Si: silicon with 1 N and 2 O added, and 2 Si removed, in charge state −1, structure 30a18e was studied in r²SCAN, where its energy relative to the initial configuration equals -0.51 eV.